Q: What does MACE-MPA-0 (machine-learned potential) give for an ultrathin sheet of HfZrSn$_{2}$Se$_{8}$?
A: The ΔE$_{mix}$ vs. isostructural 2D ZrSnSe$_{4}$ and 2D HfSnSe$_{4}$ is 1.102 meV/atom.

Task: estimate the hybrid DFT (HSE06) result for the (010) surface of IrCo4Al5 (Cmmm) (10.1 Å film).
Answer: workfunction 4.70 eV

Task: estimate the RS-DDH result for Na on the Li site in LiFeTi$_{2}$O$_{6}$ (R3) (1-in-4 replacement) (remark: not the ground state).
Answer: calculated max. energy gap near E$_{F}$ 3.292 eV, calculated highest occupied to lowest unoccupied eigenvalue gap 3.292 eV, net magnetic moment of the simulation cell (spin only) 20 Bohr magnetons and maximum site-projected spin moment 4.103 Bohr magnetons

Q: What does DFT (r2SCAN) give for Ba$_{2}$Sr$_{2}$Zn (I4/mmm)?
A: The ΔH$_{f}$ is -0.08 eV/atom.

Task: estimate the r2SCAN+SOC result for a neutral vacant Zr site (site 2 of 3) in Zr$_{5}$C$_{3}$N$_{2}$ (R-3m) (40 atoms per supercell).
Answer: D(E) averaged from about 0.4 eV below to about 0.4 eV above E$_{F}$ 0.158 states/eV per atom

Q: What does r2SCAN+rVV10 give for Hf$_{2}$TiCrN$_{4}$ (100) (I-4m2) (slab thickness = 6.6 Å)?
A: The D(E) averaged from about 0.2 eV below to about 0.2 eV above E$_{F}$ is 0.227 states/eV per atom and the maximum site-projected spin moment is 3.137 Bohr magnetons.

Q: What does DFT (r2SCAN) give for K$_{2}$HfH$_{2}$F$_{4}$ (Amm2)?
A: The electron effective mass is 0.96 m₀.

Task: estimate the DFT (PBEsol) result for SnGe$_{5}$ (110) (Cmc2$_{1}$) (slab thickness 12.3 Å, H-passivated).
Answer: E$_{vac}$ − E$_{VBM}$ 4.36 eV

Q: What does HSEsol give for NaBC (P-6m2)?
A: The C$_{44}$ is 50.43 GPa, the Voigt-Reuss-Hill Poisson ratio ν$_{VRH}$ is 0.184, the longitudinal wave speed c$_{L}$ in a polycrystal is 10.58 km/s, the transverse sound velocity v$_{t}$ of the polycrystalline aggregate is 6.581 km/s and the Debye temperature Θ$_{D}$ from the average sound velocity is 1026 K.

Q: What does DFT (PBEsol) give for Mn on the Fe site in Rh2O3(II)-type Fe$_{2}$O$_{3}$ (Pbcn) (1-in-16 replacement) (remark: doubtful: the cell isn't fully relaxed)?
A: The D(E) averaged from about 0.4 eV below to about 0.4 eV above E$_{F}$ is 0.764 states/eV per atom, the spin polarization near the Fermi level is -79.93 %, the net magnetic moment of the simulation cell (spin only) is 17 Bohr magnetons and the maximum site-projected spin moment is 2.200 Bohr magnetons.

Task: estimate the PET-MAD-S 1.6 (machine-learned potential) result for a neutral vacant Cu site (site 1 of 2) in MgCu$_{2}$ (P6$_{3}$/mmc) (in the copper-rich limit, using a cell of 36 atoms).
Answer: formation enthalpy 1.01 eV

Q: What does hybrid DFT (HSE06) give for a neutral vacant Y site in YSc$_{4}$AlN$_{6}$ (P3m1) (48-atom cell, chemical potentials of the pure elements) (remark: doubtful: it includes the strain energy of another functional's geometry)?
A: The formation enthalpy is 9.68 eV.

Q: What does DFT (PBEsol) give for Co$_{5}$Ag$_{3}$ (Cmmm)?
A: The ΔH$_{f}$ is 0.42 eV/atom.

Q: What does r2SCAN+SOC give for a neutral La-on-Sc antisite (next to 12 Al and 4 Sc) in LaSc3Al8 (Cm) (36-atom cell)?
A: The D(E) averaged from about 0.4 eV below to about 0.4 eV above E$_{F}$ is 0.537 states/eV per atom.

Task: estimate the SCAN result for Pb$_{3}$Sn$_{2}$Se$_{5}$ (11-20) (R-3m) (slab thickness = 8.5 Å) (remark: doubtful: it includes the strain energy of another functional's geometry).
Answer: surface energy 0.27 J/m²

Q: What does hybrid DFT (HSE06) give for MgCdO$_{2}$ (010) (Pmmn) (slab thickness = 4.5 Å)?
A: The E$_{vac}$ − E$_{CBM}$ is 3.02 eV.

Task: estimate the DFT (r2SCAN) result for ScAsS (100) (P4/nmm) (slab thickness = 10.9 Å).
Answer: surface energy 0.68 J/m²

Q: What does DFT (r2SCAN) give for Sn$_{5}$GeN$_{8}$ (R-3m)?
A: The density ρ is 7.275 g/cm³, the mean nearest-neighbour distance is 2.082 Å, the length of lattice vector a is 6.320 Å, the cell length c is 15.40 Å, the average distance from Ge to its 4 nearest neighbors is 2.071 Å and the average distance from Sn to its 4 nearest neighbors is 2.134 Å.

Task: estimate the DFT (r2SCAN) result for Mn$_{2}$Ge (001) (I4/mmm) (slab thickness = 6.1 Å) (remark: doubtful).
Answer: workfunction 4.32 eV

Task: estimate the DFT (r2SCAN) result for BaSnS$_{3}$ (P4mm).
Answer: cell volume per atom 27.9 Å3/atom

Q: What does DFT (PBEsol) give for trirutile ZnTa$_{2}$O$_{6}$?
A: The calculated max. energy gap near E$_{F}$ is 2.869 eV and the calculated highest occupied to lowest unoccupied eigenvalue gap is 2.869 eV.
Experimentally, ZnTa2O6 (Pbcn) has a band gap of 4.36 eV.

Task: estimate the r2SCAN+SOC result for Hf$_{2}$TaS$_{4}$Se$_{2}$ (C2/m) (remark: doubtful: it includes the strain energy of another functional's geometry).
Answer: ΔH$_{f}$ -1.48 eV/atom

Task: estimate the DFT (r2SCAN) result for YNiF$_{5}$ (110) (C2/c) (slab thickness = 10.1 Å) (remark: not the ground state).
Answer: maximum site-projected spin moment 1.746 Bohr magnetons

Task: estimate the PET-OMAD-S (machine-learned potential) result for a neutral vacant In site (10-fold site) in PtIn$_{5}$ (I4/mcm) (in the platinum-rich limit, using a cell of 24 atoms).
Answer: formation enthalpy -0.20 eV

Task: estimate the DFT (r2SCAN) result for rhombohedral Ni$_{3}$Se$_{2}$ (0001) (slab thickness = 19.0 Å).
Answer: workfunction 5.27 eV

Task: estimate the r2SCAN+rVV10 result for the (010) surface of SrCF (C2/m) (10.2 Å film).
Answer: E$_{vac}$ − E$_{CBM}$ 1.08 eV

Task: estimate the hybrid DFT (HSE06) result for neutral Ga on the P site (site 3 of 3) in Ga$_{6}$P$_{5}$Sb (Cm) (36-atom cell, chemical potentials of the pure elements) (remark: doubtful: it includes the strain energy of another functional's geometry).
Answer: formation enthalpy 1.89 eV

Task: estimate the PET-OMAD-S (machine-learned potential) result for Ag$_{5}$Cu$_{2}$ (100) (C2/m) (slab thickness = 9.5 Å).
Answer: surface energy 1.32 J/m²

Task: estimate the DFT (PBEsol) result for Sb on the Se site (site 4 of 4) in CsV$_{5}$Se$_{8}$ (C2/m) (1-in-24 replacement) (remark: doubtful).
Answer: D(E) averaged from about 0.4 eV below to about 0.4 eV above E$_{F}$ 0.642 states/eV per atom, spin polarization near the Fermi level 38.38 %, net magnetic moment of the simulation cell (spin only) 15.56 Bohr magnetons and maximum site-projected spin moment 1.701 Bohr magnetons

Task: estimate the hybrid DFT (HSE06) result for a neutral Sr vacancy in Sr2NiPoO6 (C2/m) (30-atom cell).
Answer: calculated highest occupied to lowest unoccupied eigenvalue gap 0.000 eV

Q: What does hybrid DFT (HSE06) give for Ge$_{7}$SbSi$_{16}$ (C2/m) (closely spaced impurity pair)?
A: The calculated max. energy gap near E$_{F}$ is 0.487 eV and the calculated highest occupied to lowest unoccupied eigenvalue gap is 0.000 eV.

Q: What does DFT (LDA) give for Sn on the Ga site (site 1 of 3) in InGa$_{3}$As$_{3}$Sb (R3m) (1-in-12 replacement)?
A: The D(E) averaged from about 0.4 eV below to about 0.4 eV above E$_{F}$ is 0.165 states/eV per atom.